Relaxed structures from a DFT study of C on Si's site near the interface of SiO2 on Si0.75Ge0.25(001) strained to Si

They can include metastable forms and reference structures, such as a clean host or a free molecule. Learned potentials proposed many of the starting structures, and made any amorphous part.

A periodic cell (CGe20H6O69Si112), relaxed in r2SCAN:
208
Lattice="10.8886 0 0 0 10.8886 0 0.5327 0.1803 30.2467" pbc="T T T"
O 2.819 8.197 0.144
O 8.326 2.711 0.244
Si 4.43 4.107 0.64
Si 1.666 7.098 0.592
Si 3.943 9.319 0.621
Si 1.299 1.282 0.7
Si 9.165 9.11 0.749
Si 7.256 1.561 0.763
Si 9.448 3.774 0.833
Si 7.469 7.383 0.759
Si 2.825 5.412 1.839
Si 5.59 8.207 1.938
Si 2.837 0.043 1.969
Si 8.334 5.527 1.968
Si 0.111 8.204 1.972
Si 5.698 2.767 2.066
Si 8.302 10.852 2.098
Si 0.045 2.595 2.174
Si 4.219 1.409 3.332
Si 1.503 4.071 3.311
Si 4.208 6.782 3.257
Si 1.478 9.563 3.346
Si 7.009 4.16 3.404
Si 9.706 6.814 3.381
Si 6.856 9.557 3.409
Si 9.612 1.284 3.53
Si 2.878 2.771 4.714
Ge 5.537 5.458 4.747
Si 2.877 8.182 4.656
Si 8.301 8.197 4.717
Ge 5.514 0.03 4.795
Si 8.315 2.768 4.791
Ge 0.146 5.416 4.762
Ge 0.13 10.83 4.847
Ge 1.536 6.85 6.134
Si 4.155 9.514 6.147
Ge 1.519 1.411 6.158
Ge 6.929 1.426 6.186
Si 4.188 4.096 6.163
Si 9.663 4.075 6.189
Ge 6.942 6.855 6.152
Si 9.611 9.493 6.2
Si 8.3 5.447 7.531
Si 5.542 8.211 7.538
Si 11.006 8.173 7.543
Si 2.845 10.891 7.54
Si 11.014 2.743 7.569
Si 5.545 2.777 7.559
Si 2.867 5.468 7.552
Si 8.294 10.905 7.558
Si 4.179 1.404 8.883
Si 9.633 1.394 8.934
Si 1.505 4.095 8.906
Si 6.941 4.106 8.915
Si 9.646 6.814 8.89
Si 4.199 6.855 8.926
Si 1.477 9.54 8.905
Si 6.912 9.557 8.905
Si 8.29 8.184 10.232
Si 2.876 2.769 10.281
Si 8.292 2.773 10.312
Ge 10.989 5.429 10.287
Ge 5.562 5.463 10.311
Si 2.85 8.231 10.299
Ge 5.524 10.938 10.281
Ge 10.992 10.888 10.317
Ge 1.522 1.419 11.7
Ge 6.881 1.445 11.724
Si 4.201 4.095 11.717
Si 9.633 4.104 11.732
Ge 1.499 6.821 11.686
Ge 6.969 6.857 11.714
Si 9.585 9.499 11.66
Si 4.17 9.604 11.708
Si 10.918 8.126 13.024
Si 5.566 8.27 13.023
Si 8.217 10.851 13.005
Si 11.026 2.773 13.074
Si 2.886 5.464 13.088
Si 8.304 5.461 13.142
Si 2.863 10.964 13.148
Si 5.527 2.817 13.184
Si 9.584 1.343 14.261
Si 1.415 9.477 14.291
Si 4.265 6.908 14.373
Si 1.513 4.125 14.459
Si 9.618 6.843 14.537
Si 6.896 9.554 14.468
Si 4.175 1.48 14.6
Si 6.931 4.17 14.561
Si 10.91 10.809 15.559
Si 8.348 2.676 15.738
Si 2.814 8.221 15.664
Ge 11.004 5.448 15.896
Ge 5.727 5.798 15.901
Si 8.25 8.221 15.887
Ge 5.57 10.939 15.917
Si 2.999 3.054 15.978
O 1.082 0.911 16.317
Si 10.03 3.632 17.052
Si 4.115 4.713 17.148
Si 1.743 6.697 17.068
Si 3.953 9.635 17.111
Si 9.445 9.809 17.065
Si 7.282 1.165 17.18
Si 0.793 2.043 17.445
O 2.296 2.668 17.471
Ge 6.955 7.155 17.575
O 2.915 5.739 17.711
O 8.396 10.924 17.688
H 3.003 10.558 17.796
O 1.016 7.678 18.267
O 6.687 2.008 18.44
H 9.606 3.879 18.437
O 4.902 4.023 18.394
O 10.193 9.14 18.496
Si 5.341 8.564 18.611
O 11.191 1.244 18.771
O 9.633 6.243 18.952
C 11.07 8.328 18.972
Si 6.23 3.423 19.108
O 7.462 4.448 19.121
Si 8.16 5.94 19.347
O 5.936 9.857 19.464
O 4.706 7.557 19.754
Si 10.886 1.324 20.35
O 0.389 8.335 20.253
O 5.768 3.099 20.608
O 9.301 1.209 20.711
O 0.6 2.697 20.898
O 7.839 6.262 20.946
O 4.618 0.759 21.036
Si 5.634 10.399 20.964
O 0.707 10.883 20.99
O 3.194 2.915 21.269
Si 4.599 7.652 21.372
Si 10.945 9.48 21.44
Si 4.667 2.319 21.477
O 9.351 9.649 21.611
O 7.031 10.907 21.585
O 1.618 4.993 21.667
Si 8.601 0.203 21.785
Si 1.741 3.372 21.814
O 3.083 7.261 21.781
O 4.972 9.176 21.802
O 5.58 6.64 22.142
Si 7.08 6.07 22.352
Si 2.39 6.056 22.604
O 7.011 4.516 22.837
O 0.746 8.969 22.776
O 5.185 2.508 23.001
O 8.848 0.759 23.277
O 1.442 2.845 23.311
O 3.536 5.196 23.357
O 7.75 6.93 23.566
O 1.417 6.667 23.742
Si 6.24 3.456 23.791
H 1.933 3.206 24.056
Si 0.68 8.053 24.112
O 10.048 7.752 24.49
O 7.282 2.485 24.551
Si 8.152 1.131 24.687
O 5.408 4.294 24.906
Si 3.99 5.06 24.894
Si 8.605 7.196 24.91
O 7.215 10.765 25.147
O 1.394 8.812 25.329
O 4.118 6.525 25.547
O 2.804 4.168 25.56
O 9.361 1.416 25.721
O 8.764 5.794 25.721
O 7.954 8.325 25.889
O 5.438 8.823 25.966
Si 6.896 9.528 26.153
H 2.898 10.654 26.152
O 0.773 2.696 26.388
Si 4.537 7.644 26.639
Si 2.149 9.476 26.599
Si 10.167 2.231 26.855
Si 2.054 3.562 26.857
O 9.35 3.596 27.199
Si 8.974 5.179 27.204
O 3.189 8.358 27.195
O 3.114 2.608 27.614
O 5.272 4.165 27.656
O 1.058 9.94 27.708
O 6.944 10.171 27.651
O 1.641 4.795 27.809
O 5.371 6.847 27.791
O 10.182 6.017 27.921
O 5.394 1.452 27.958
O 7.593 5.374 28.019
O 10.353 1.192 28.092
Si 4.58 2.817 28.259
Si 6.016 5.455 28.328
Si 6.167 0.232 28.711
Si 0.584 5.533 28.782
Si 11.045 10.77 28.768
O 9.946 9.765 29.421
O 1.375 6.742 29.51
O 5.102 10.201 29.521
H 7.723 7.324 29.57
O 7.226 0.932 29.706
O 10.925 4.454 29.846
O 4.458 3.104 29.85
O 5.791 5.36 29.939
O 1.043 0.352 30.032
H 2.363 2.461 30.017

A periodic cell (CGe20H6O69Si112, charge +2), relaxed in r2SCAN:
208
Lattice="10.8886 0 0 0 10.8886 0 0.5327 0.1803 30.2467" pbc="T T T"
O 2.819 8.196 0.149
O 8.322 2.717 0.239
Si 4.417 4.116 0.633
Si 1.66 7.102 0.592
Si 3.942 9.316 0.627
Si 1.308 1.263 0.683
Si 9.166 9.114 0.743
Si 7.252 1.569 0.756
Si 9.449 3.774 0.828
Si 7.467 7.387 0.754
Si 2.815 5.414 1.841
Si 5.59 8.206 1.941
Si 2.842 0.046 1.972
Si 8.335 5.532 1.962
Si 0.108 8.212 1.972
Si 5.695 2.78 2.059
Si 8.296 10.857 2.092
Si 0.043 2.579 2.157
Si 4.22 1.421 3.328
Si 1.494 4.064 3.302
Si 4.201 6.785 3.257
Si 1.476 9.572 3.345
Si 7.006 4.17 3.398
Si 9.703 6.82 3.378
Si 6.855 9.56 3.408
Si 9.604 1.289 3.524
Si 2.875 2.778 4.712
Ge 5.533 5.464 4.743
Si 2.872 8.19 4.656
Si 8.301 8.203 4.717
Ge 5.511 0.039 4.79
Si 8.311 2.778 4.784
Ge 0.141 5.417 4.753
Ge 0.124 10.841 4.841
Ge 1.527 6.855 6.128
Ge 6.935 6.863 6.15
Si 4.15 9.526 6.145
Ge 1.512 1.42 6.155
Ge 6.923 1.438 6.178
Si 4.185 4.105 6.161
Si 9.656 4.085 6.186
Si 9.611 9.505 6.196
Si 2.862 5.479 7.545
Si 8.295 5.459 7.53
Si 5.535 8.221 7.535
Si 11.008 8.189 7.541
Si 2.84 10.904 7.539
Si 8.286 10.916 7.546
Si 5.543 2.788 7.558
Si 11.008 2.754 7.564
Si 4.17 1.423 8.882
Si 9.626 1.4 8.921
Si 1.499 4.109 8.899
Si 6.939 4.117 8.918
Si 9.63 6.844 8.882
Si 4.19 6.867 8.924
Si 1.488 9.545 8.913
Si 6.902 9.574 8.897
Si 8.268 8.206 10.233
Si 2.87 2.79 10.282
Si 8.29 2.772 10.306
Ge 5.551 5.476 10.307
Ge 10.993 5.47 10.26
Si 2.864 8.241 10.323
Ge 5.507 10.946 10.274
Ge 10.986 10.896 10.302
Ge 1.519 1.417 11.684
Ge 6.855 1.451 11.716
Si 4.188 4.125 11.723
Si 9.636 4.14 11.679
Ge 1.499 6.831 11.699
Ge 6.929 6.891 11.718
Si 9.584 9.511 11.651
Si 4.196 9.614 11.742
Si 11.069 2.857 13.013
Si 10.903 8.136 13.027
Si 8.211 10.86 12.988
Si 2.9 5.502 13.124
Si 8.277 5.466 13.078
Si 5.579 8.292 13.118
Si 5.494 2.82 13.177
Si 2.849 10.961 13.151
Si 9.532 1.492 14.117
Si 1.402 9.465 14.319
Si 1.575 4.114 14.483
Si 6.891 4.219 14.502
Si 9.613 6.783 14.484
Si 4.193 6.981 14.479
Si 4.148 1.476 14.601
Si 6.985 9.567 14.558
Si 10.961 0.162 15.316
Si 8.304 2.748 15.659
Ge 11.011 5.419 15.855
Ge 5.677 5.766 15.914
Si 2.693 8.245 15.853
Ge 5.537 10.938 15.906
Si 8.321 8.075 15.962
Si 3.008 3.011 16.065
O 1.119 1.079 16.17
Si 9.997 3.624 17.007
Si 9.532 10.352 16.994
Si 7.153 1.318 17.087
O 9.469 8.755 17.08
Si 4.111 4.69 17.231
Si 1.648 6.593 17.215
Si 3.953 9.676 17.179
Si 0.765 2.049 17.434
O 2.262 2.662 17.573
Ge 6.904 7.157 17.581
O 8.284 0.204 17.654
O 2.88 5.673 17.767
H 3.092 10.626 17.939
O 6.641 2.16 18.365
H 9.54 3.918 18.376
O 11.063 1.064 18.617
O 4.923 4.185 18.551
O 0.88 7.161 18.703
Si 5.323 8.569 18.67
O 9.751 6.262 19.107
Si 6.229 3.483 19.187
O 7.514 4.495 19.254
C 10.694 7.09 19.399
Si 8.019 6.024 19.457
O 5.96 9.803 19.552
O 4.668 7.513 19.742
Si 10.885 1.036 20.248
O 10.577 7.855 20.42
O 9.322 1.024 20.703
O 5.845 3.025 20.658
O 0.592 10.447 20.656
O 0.759 2.333 20.799
O 7.935 6.346 21.041
O 4.635 0.701 21.109
Si 5.618 10.318 21.063
O 3.272 2.876 21.27
Si 4.53 7.559 21.365
Si 10.8 9.204 21.431
Si 4.726 2.263 21.537
O 1.545 4.784 21.663
O 3.023 7.076 21.704
O 7.013 10.817 21.689
Si 1.767 3.158 21.781
O 4.887 9.081 21.826
O 9.28 9.558 21.798
Si 8.584 0.142 21.875
O 5.572 6.555 22.067
Si 7.068 6.072 22.429
Si 2.342 5.881 22.575
O 0.768 8.799 22.698
O 7.052 4.504 22.837
O 5.247 2.477 23.047
O 8.848 0.831 23.291
O 1.45 2.588 23.252
O 3.524 5.087 23.326
O 7.657 6.957 23.638
O 1.366 6.516 23.693
Si 6.279 3.458 23.834
H 1.833 2.992 24.038
Si 0.672 7.925 24.082
O 10.022 7.674 24.414
O 7.319 2.517 24.618
Si 8.168 1.145 24.733
O 5.429 4.331 24.895
Si 3.981 5.044 24.88
Si 8.589 7.191 24.953
O 7.228 10.768 25.142
O 1.384 8.693 25.284
O 4.1 6.541 25.46
O 2.813 4.155 25.562
O 8.739 5.782 25.739
O 9.386 1.393 25.752
O 8.005 8.356 25.916
O 5.47 8.802 25.922
H 2.828 10.611 26.028
Si 6.907 9.534 26.159
O 0.774 2.71 26.369
Si 2.123 9.432 26.54
Si 4.542 7.633 26.583
Si 10.187 2.229 26.878
Si 2.054 3.566 26.864
O 3.201 8.357 27.142
O 9.352 3.585 27.211
Si 8.966 5.165 27.227
O 3.099 2.602 27.624
O 5.264 4.145 27.643
O 1.036 9.906 27.648
O 6.932 10.174 27.65
O 5.366 6.817 27.723
O 1.638 4.807 27.801
O 10.175 6.017 27.92
O 5.377 1.441 27.957
O 7.585 5.354 28.036
O 10.4 1.197 28.11
Si 4.569 2.807 28.263
Si 6.001 5.442 28.312
Si 6.158 0.232 28.717
Si 0.583 5.539 28.783
Si 11.075 10.746 28.75
O 9.965 9.764 29.417
O 1.371 6.75 29.509
O 5.104 10.195 29.53
H 7.709 7.33 29.567
O 7.221 0.939 29.701
O 10.928 4.456 29.843
O 4.456 3.101 29.853
O 5.752 5.378 29.92
O 1.114 0.303 29.994
H 2.357 2.463 30.015

A periodic cell (CGe20H6O69Si112, charge -1, net moment 1 μB), relaxed in r2SCAN:
208
Lattice="10.8886 0 0 0 10.8886 0 0.5327 0.1803 30.2467" pbc="T T T"
O 2.822 8.203 0.137
O 8.326 2.723 0.236
Si 1.667 7.111 0.608
Si 3.941 9.321 0.64
Si 1.32 1.281 0.707
Si 4.428 4.121 0.66
Si 7.259 1.58 0.781
Si 9.452 3.778 0.838
Si 7.482 7.4 0.774
Si 9.175 9.128 0.754
Si 2.82 5.417 1.852
Si 5.59 8.211 1.947
Si 2.841 0.042 1.989
Si 8.342 5.532 1.974
Si 0.11 8.216 1.985
Si 5.699 2.783 2.083
Si 8.3 10.859 2.106
Si 0.041 2.582 2.17
Si 4.221 1.419 3.342
Si 1.502 4.06 3.31
Si 4.204 6.79 3.268
Si 7.017 4.169 3.417
Si 9.706 6.821 3.389
Si 1.48 9.564 3.365
Si 6.858 9.557 3.417
Si 9.604 1.289 3.542
Si 2.874 2.771 4.716
Si 2.873 8.178 4.666
Si 8.299 8.197 4.714
Si 8.309 2.771 4.799
Ge 0.136 5.404 4.761
Ge 5.53 5.458 4.756
Ge 5.507 10.913 4.801
Ge 0.119 10.828 4.859
Ge 1.529 6.839 6.142
Ge 1.516 1.412 6.169
Ge 6.923 1.423 6.196
Si 4.179 4.091 6.172
Si 9.655 4.069 6.202
Ge 6.942 6.86 6.162
Si 4.146 9.508 6.158
Si 9.599 9.483 6.209
Si 8.29 5.436 7.536
Si 5.527 8.204 7.545
Si 10.985 8.154 7.546
Si 2.834 10.878 7.546
Si 10.999 2.735 7.576
Si 5.528 2.767 7.565
Si 2.853 5.45 7.56
Si 8.279 10.889 7.563
Si 4.164 1.393 8.891
Si 9.618 1.383 8.932
Si 1.494 4.077 8.917
Si 6.932 4.094 8.913
Si 4.181 6.848 8.925
Si 9.625 6.8 8.904
Si 1.462 9.52 8.898
Si 6.898 9.543 8.916
Si 8.266 8.165 10.241
Si 2.856 2.745 10.292
Si 8.276 2.757 10.305
Ge 5.539 5.443 10.303
Ge 10.967 5.401 10.299
Si 2.827 8.215 10.293
Ge 5.497 10.917 10.292
Ge 10.969 10.862 10.309
Ge 1.504 1.381 11.706
Ge 6.866 1.435 11.724
Si 4.184 4.079 11.718
Si 9.614 4.062 11.746
Ge 1.485 6.805 11.691
Ge 6.931 6.842 11.723
Si 9.565 9.478 11.663
Si 4.127 9.589 11.717
Si 10.902 8.114 13.022
Si 5.509 8.25 13.029
Si 8.197 10.832 12.996
Si 11.004 2.715 13.086
Si 2.873 5.44 13.09
Si 8.273 5.428 13.127
Si 5.494 2.793 13.184
Si 2.823 10.924 13.179
Si 9.581 1.263 14.29
Si 1.378 9.437 14.345
Si 1.516 4.075 14.439
Si 4.205 6.909 14.405
Si 6.844 9.557 14.442
Si 9.595 6.812 14.496
Si 4.148 1.461 14.61
Si 6.909 4.137 14.553
Si 8.335 2.632 15.709
Si 10.861 10.721 15.659
Ge 11.014 5.421 15.822
Si 2.735 8.165 15.753
Si 8.244 8.245 15.798
Ge 5.682 5.762 15.89
Ge 5.548 10.936 15.939
Si 2.989 3.034 16.001
O 1.042 0.882 16.333
Si 10.024 3.62 16.98
Si 3.91 9.634 17.12
Si 7.297 1.15 17.186
Si 4.084 4.71 17.183
Si 1.629 6.644 17.178
Si 9.394 9.693 17.186
Si 0.763 2.027 17.444
O 2.269 2.641 17.489
Ge 6.902 7.23 17.475
O 8.349 10.873 17.726
O 2.855 5.684 17.763
H 2.999 10.562 17.847
O 0.789 7.472 18.348
O 6.796 2.105 18.424
H 9.617 3.974 18.354
O 4.969 4.085 18.415
Si 5.318 8.59 18.609
O 9.848 8.852 18.577
O 11.126 1.266 18.769
O 9.674 6.547 18.977
C 10.498 7.693 19.045
Si 6.326 3.51 19.087
O 7.552 4.594 19.112
Si 8.075 6.151 19.312
O 5.945 9.853 19.482
O 4.738 7.54 19.745
Si 10.902 1.147 20.353
O 10.855 7.916 20.369
O 5.9 3.162 20.595
O 9.322 1.128 20.765
O 0.616 10.582 20.777
O 7.89 6.401 20.93
O 4.675 0.82 20.998
O 0.732 2.422 21.015
Si 5.622 10.406 20.973
O 3.305 2.989 21.205
Si 10.807 9.23 21.343
Si 4.77 2.378 21.434
Si 4.57 7.652 21.354
O 7.006 10.877 21.645
O 1.579 4.862 21.743
O 3.074 7.161 21.725
O 9.258 9.564 21.689
Si 8.588 0.143 21.836
Si 1.839 3.244 21.847
O 4.867 9.201 21.771
O 5.616 6.708 22.14
Si 7.121 6.161 22.352
Si 2.381 5.984 22.595
O 0.693 8.872 22.704
O 7.072 4.599 22.813
O 5.272 2.565 22.964
O 8.845 0.736 23.311
O 3.567 5.177 23.348
O 1.701 2.68 23.353
O 7.803 7.005 23.56
O 1.439 6.629 23.739
Si 6.308 3.521 23.768
H 2.132 3.137 24.082
Si 0.706 8.032 24.079
O 7.35 2.551 24.528
O 10.103 7.727 24.566
Si 8.163 1.164 24.706
O 5.463 4.341 24.885
Si 4.027 5.078 24.888
Si 8.628 7.237 24.936
O 1.463 8.841 25.242
O 7.186 10.838 25.19
O 4.146 6.553 25.517
O 2.855 4.184 25.575
O 9.379 1.438 25.733
O 8.717 5.826 25.742
O 7.979 8.394 25.879
O 5.453 8.845 25.971
Si 6.899 9.572 26.173
H 2.917 10.676 26.15
O 0.785 2.738 26.378
Si 4.547 7.661 26.631
Si 2.157 9.49 26.559
Si 10.188 2.258 26.862
Si 2.07 3.593 26.864
O 9.357 3.619 27.193
Si 8.968 5.2 27.219
O 3.188 8.368 27.167
O 3.112 2.629 27.631
O 1.035 9.94 27.644
O 5.273 4.175 27.655
O 6.944 10.185 27.677
O 1.644 4.83 27.801
O 5.374 6.854 27.779
O 10.184 6.038 27.917
O 5.388 1.46 27.962
O 7.592 5.377 28.041
O 10.387 1.218 28.091
Si 4.583 2.829 28.272
Si 6.012 5.465 28.34
Si 6.16 0.248 28.737
Si 11.077 10.78 28.75
Si 0.584 5.552 28.79
O 9.978 9.794 29.425
O 1.373 6.756 29.52
O 5.094 10.215 29.536
H 7.723 7.339 29.586
O 7.217 0.958 29.719
O 10.919 4.461 29.835
O 4.475 3.115 29.859
O 5.774 5.379 29.943
O 1.13 0.355 29.971
H 2.386 2.493 30.06

A periodic cell (CGe20H6O69Si112), relaxed in r2SCAN:
208
Lattice="10.8886 0 0 0 10.8886 0 0.5327 0.1803 30.2467" pbc="T T T"
O 8.309 2.72 0.244
O 2.805 8.199 0.151
Si 4.409 4.119 0.648
Si 1.648 7.104 0.6
Si 3.926 9.321 0.632
Si 1.295 1.272 0.696
Si 9.155 9.124 0.745
Si 7.239 1.574 0.771
Si 9.438 3.779 0.827
Si 7.458 7.393 0.759
Si 2.803 5.414 1.848
Si 5.575 8.207 1.942
Si 2.823 0.043 1.984
Si 8.322 5.532 1.966
Si 0.094 8.212 1.977
Si 5.68 2.779 2.074
Si 8.282 10.858 2.101
Si 10.916 2.584 2.166
Si 4.205 1.413 3.34
Si 1.482 4.062 3.311
Si 4.191 6.782 3.264
Si 6.996 4.167 3.41
Si 9.69 6.817 3.384
Si 1.461 9.564 3.359
Si 6.84 9.558 3.413
Si 9.594 1.285 3.535
Si 2.858 2.769 4.721
Si 2.857 8.179 4.667
Si 8.282 8.196 4.721
Ge 5.497 0.029 4.801
Si 8.296 2.768 4.797
Ge 0.126 5.411 4.762
Ge 5.519 5.458 4.755
Ge 0.107 10.829 4.857
Ge 1.514 6.841 6.141
Ge 1.499 1.409 6.167
Ge 6.911 1.422 6.194
Si 4.168 4.093 6.171
Si 9.645 4.073 6.196
Ge 6.924 6.855 6.16
Si 4.136 9.513 6.155
Si 9.589 9.487 6.21
Si 8.28 5.444 7.538
Si 5.522 8.208 7.547
Si 2.823 10.886 7.549
Si 10.994 2.739 7.577
Si 5.524 2.77 7.568
Si 2.843 5.46 7.562
Si 10.981 8.16 7.552
Si 8.27 10.898 7.569
Si 4.158 1.397 8.895
Si 9.613 1.387 8.94
Si 1.483 4.085 8.922
Si 6.922 4.102 8.92
Si 9.622 6.801 8.909
Si 4.176 6.85 8.932
Si 1.452 9.53 8.908
Si 6.887 9.551 8.921
Si 8.261 8.174 10.249
Si 2.853 2.755 10.298
Si 8.271 2.765 10.316
Ge 10.966 5.411 10.31
Ge 5.539 5.455 10.313
Si 2.823 8.222 10.304
Ge 5.493 10.927 10.3
Ge 10.97 10.877 10.321
Ge 1.503 1.392 11.715
Ge 6.859 1.443 11.729
Si 4.182 4.091 11.723
Ge 1.479 6.812 11.697
Ge 6.929 6.85 11.73
Si 9.564 9.49 11.667
Si 4.128 9.597 11.725
Si 9.613 4.071 11.754
Si 10.903 8.125 13.032
Si 5.512 8.261 13.04
Si 8.193 10.847 13.005
Si 11.007 2.724 13.099
Si 8.272 5.442 13.138
Si 2.872 5.456 13.1
Si 5.497 2.805 13.193
Si 2.823 10.938 13.19
Si 9.58 1.275 14.299
Si 4.208 6.919 14.416
Si 1.378 9.448 14.356
Si 1.516 4.088 14.452
Si 9.597 6.822 14.509
Si 6.845 9.568 14.453
Si 4.151 1.472 14.621
Si 6.909 4.15 14.565
Si 8.337 2.647 15.719
Si 10.864 10.735 15.67
Ge 11.017 5.434 15.836
Si 2.738 8.178 15.762
Si 8.246 8.257 15.809
Ge 5.685 5.776 15.903
Ge 5.552 10.948 15.948
Si 2.991 3.046 16.016
O 1.045 0.905 16.325
Si 10.026 3.633 16.992
Si 3.912 9.65 17.127
Si 7.299 1.163 17.196
Si 4.087 4.722 17.197
Si 1.631 6.659 17.191
Si 9.397 9.706 17.199
Si 0.763 2.035 17.454
O 2.269 2.651 17.497
Ge 6.905 7.243 17.488
O 8.35 10.886 17.728
O 2.857 5.697 17.768
H 2.996 10.582 17.84
O 6.796 2.119 18.425
H 9.616 3.99 18.363
O 4.973 4.1 18.423
O 0.791 7.486 18.353
Si 5.316 8.604 18.619
O 9.848 8.864 18.582
O 11.116 1.257 18.763
O 9.675 6.558 18.976
Si 6.328 3.52 19.099
O 7.554 4.604 19.115
C 10.498 7.703 19.055
Si 8.079 6.158 19.325
O 5.944 9.866 19.485
O 4.731 7.55 19.743
Si 10.898 1.152 20.354
O 10.852 7.924 20.374
O 5.9 3.165 20.602
O 9.319 1.136 20.767
O 0.614 10.589 20.78
O 7.892 6.408 20.937
O 4.666 0.827 20.999
O 0.732 2.435 20.992
Si 5.617 10.416 20.98
O 3.303 3.002 21.198
Si 4.763 2.385 21.438
Si 4.564 7.659 21.356
Si 10.802 9.239 21.351
O 7.001 10.89 21.649
O 1.572 4.872 21.733
O 3.067 7.169 21.723
O 9.25 9.571 21.685
Si 8.583 0.151 21.839
Si 1.834 3.254 21.835
O 4.865 9.207 21.771
O 5.611 6.71 22.131
Si 7.113 6.164 22.356
Si 2.374 5.99 22.592
O 0.682 8.877 22.713
O 7.064 4.603 22.816
O 5.26 2.571 22.968
O 8.842 0.739 23.316
O 1.688 2.684 23.338
O 3.56 5.181 23.344
O 7.789 7.011 23.564
O 1.432 6.632 23.737
Si 6.299 3.524 23.771
H 2.127 3.133 24.068
Si 0.696 8.031 24.083
O 7.341 2.554 24.531
O 10.095 7.719 24.572
Si 8.15 1.164 24.706
O 5.454 4.346 24.888
Si 4.016 5.078 24.884
Si 8.617 7.237 24.938
O 7.17 10.837 25.184
O 1.449 8.837 25.251
O 4.127 6.55 25.522
O 2.844 4.179 25.569
O 9.358 1.43 25.745
O 8.699 5.825 25.745
O 7.97 8.395 25.882
O 5.441 8.842 25.966
Si 6.885 9.57 26.164
H 2.897 10.68 26.159
O 0.768 2.734 26.375
Si 4.532 7.661 26.629
Si 2.145 9.489 26.562
Si 10.172 2.256 26.862
Si 2.053 3.59 26.852
O 9.344 3.617 27.202
Si 8.949 5.196 27.218
O 3.179 8.371 27.175
O 3.091 2.627 27.631
O 5.254 4.174 27.658
O 1.023 9.932 27.656
O 6.927 10.182 27.672
O 1.627 4.828 27.792
O 5.361 6.856 27.781
O 10.161 6.037 27.925
O 5.369 1.46 27.963
O 7.577 5.371 28.05
O 10.378 1.22 28.099
Si 4.562 2.828 28.266
Si 5.995 5.465 28.334
Si 6.143 0.245 28.724
Si 11.055 10.773 28.747
Si 0.568 5.547 28.778
O 9.949 9.787 29.42
O 1.356 6.751 29.517
O 5.08 10.214 29.535
H 7.704 7.337 29.571
O 7.201 0.949 29.716
O 10.914 4.457 29.836
O 4.451 3.111 29.857
O 5.755 5.381 29.943
O 1.09 0.333 29.993
H 2.362 2.472 30.039
